Calculated properties

Crystal  Space group  Case  Functional  Remark  Result
Zn₂Cd₃Mg₃S₈  P4̄  -  DFT (r2SCAN)  -  a 5.672 Å; c-axis length 11.34 Å
Sn₃Rh₂IrSc₃ (101̄0) surface  P6̄2m  12.8 Å film  DFT (r2SCAN)  -  work function 4.06 eV
IrCaB (100) surface  C2/m  10.4 Å film  DFT (r2SCAN)  -  surface energy γ 1.90 J/m2
Sc₂Y₃ (001) surface  C2/c  8.3 Å film  N12  doubtful: it includes the strain energy of another functional's geometry  surface energy γ 1.42 J/m2
Pt₂FeV  P4/mmm  Vac_V×, 32-atom cell  SOGGA  doubtful  mean density of states in a window of roughly ±0.4 eV centred on E_F 0.790 states/eV per atom; spin polarisation in the vicinity of the Fermi level -74.52 %; net magnetic moment of the simulation cell (spin only) 11.71 μ_B; largest on-site spin moment 2.787 μ_B
LaCuZr2N4  P21/m  Zn substituting for Cu, 1 in 4  DFT (r2SCAN)  -  a 3.331 Å; unit cell dimension b 11.26 Å; c-axis length 5.768 Å; average bond length at the dopant site (4 nearest neighbors) 1.979 Å; volume change per atom 0.243 %
Sc₃As₂Se (100) surface  Immm  7.6 Å film  optB88-vdW  -  mean density of states in a window of roughly ±0.2 eV centred on E_F 0.528 states/eV per atom
HgPd (001) surface  P2₁3  13.0 Å film  HSEsol+SOC  -  work function 4.58 eV
Zr₃Hf  Pmm2  V_Zr× (site 3 of 3), 32-atom cell  DFT (r2SCAN)  -  mean density of states in a window of roughly ±0.4 eV centred on E_F 0.945 states/eV per atom
Hg₄CdSe₄Te  I4̄m2  -  SCAN+rVV10  doubtful: it includes the strain energy of another functional's geometry  formation energy per atom -0.25 eV atom⁻¹
PdMn₂Sc₃Ge₃ (010) surface  Amm2  22.5 Å film  HSE03  not the ground state  magnetization M 0.91 μB/atom
RhCaSi (100) surface  P4/nmm  8.2 Å film  hybrid DFT (HSE06)  -  mean density of states in a window of roughly ±0.2 eV centred on E_F 0.325 states/eV per atom
Cu₃CoMg₂O₆  Pm  -  DFT (r2SCAN)  -  mean density of states in a window of roughly ±0.4 eV centred on E_F 0.249 states/eV per atom; spin polarisation in the vicinity of the Fermi level -26.49 %; largest on-site spin moment 2.451 μ_B
SrMg2SnSi  I4mm  (100) surface, 6.9 Å film  DFT (r2SCAN)  -  work function 3.73 eV
HgMgTe₂  Pmn2₁  -  hybrid DFT (HSE06)  -  calculated lowest direct band-gap energy E_dir 1.317 eV
GaZr₂N (112̄0) surface  R3m  6.4 Å film  DFT (LDA)  doubtful: it includes the strain energy of another functional's geometry  surface energy γ 1.98 J/m2
In₄Eu  -  (110) film, about 9 Å thick, with Sn for the outermost In  hybrid DFT (HSE06)  -  calculated bandgap energy 0.00 eV
Zn₄Mg₂Se₄STe  Cm  -  DFT-PBEsol  -  volume 24.0 Å^3/atom
Ba₄As₂O (100) surface  I4mm  12.6 Å film  N12-SX  -  valence band maximum below the vacuum level 2.16 eV
IrCaO₄  P2₁/c  -  hybrid DFT (HSE06)  -  mean density of states in a window of roughly ±0.4 eV centred on E_F 0.123 states/eV per atom; spin polarisation in the vicinity of the Fermi level 91.20 %; largest on-site spin moment 0.422 μ_B
Bi₃Cu₄In₄Sb  P4̄3m  -  PET-OMat-S (machine-learned potential)  -  volume 24.1 Å^3/atom
Sn2Te3  Pnma  sheet, 1 layer  hybrid DFT (HSE06)  -  calculated bandgap energy 0.46 eV
Cd2SSe  I-42d  (110) surface, 4.2 Å film  hybrid DFT (HSE06)  -  valence band maximum below the vacuum level 6.43 eV
Pt3S2Se2Te2  Cm  (010) surface, 7.7 Å film  DFT-PBEsol  -  surface energy γ 0.97 J/m2